DFT results

Li2RaSe2 (I4/mmm); r²SCAN; m*_DOS (electrons) 1.2 m0; 300 K effective density of conduction-band states N_C 3.4e+19 cm⁻³; energy separation to the next conduction band 0.32 eV; hole effective mass 0.86 m0; effective hole mass for density of states calculations 1.1 m0; effective density of states for holes at room temperature 3e+19 cm⁻³
C14H6N2O4 (P-1); r²SCAN+rVV10; m*_DOS (electrons) 2.4 m0; 300 K effective density of conduction-band states N_C 9.2e+19 cm⁻³; energy separation to the next conduction band 0.37 eV; hole effective mass 2.2 m0; effective hole mass for density of states calculations 2.7 m0; effective density of states for holes at room temperature 1.1e+20 cm⁻³
SrGa2Sb2O7 (R32); r²SCAN; m*_DOS (electrons) 3.5 m0; 300 K effective density of conduction-band states N_C 1.7e+20 cm⁻³; energy separation to the next conduction band 1.15 eV; hole effective mass 2.3 m0; effective hole mass for density of states calculations 2.6 m0; effective density of states for holes at room temperature 1e+20 cm⁻³
Cd2Zn2TeSe3 (C2); r²SCAN+rVV10; m*_DOS (electrons) 0.11 m0; 300 K effective density of conduction-band states N_C 8.9e+17 cm⁻³; energy separation to the next conduction band 1.73 eV; hole effective mass 0.60 m0; effective hole mass for density of states calculations 0.92 m0; effective density of states for holes at room temperature 2.2e+19 cm⁻³